Within vdW-DF2, La₃Co (Pnma, No. 62) (remark: doubtful: it includes the strain energy of another functional's geometry) is found to have an energy of formation of -0.1 eV/atom. Within HSE, a (100) slab of ZrNi₂Si₂ (I4/mmm, No. 139) (5.6 Å thick film) is found to have a computed band gap of 0.0 eV. Within MACE-MPA-0 (machine-learned potential), neutral interstitial O in Cu₉Al₂Ge (P4/mmm, No. 123) (48-atom simulation cell, with respect to the elemental phases) is found to have a defect formation energy of -1.3 eV. Within DFT-LDA, a (101̄0) slab of Ti₃Ni₃Ge₂Si (P6̄2m, No. 189) (10.7 Å thick film) (remark: doubtful: it includes the strain energy of another functional's geometry) is found to have a surface energy of 2.6 J/m2.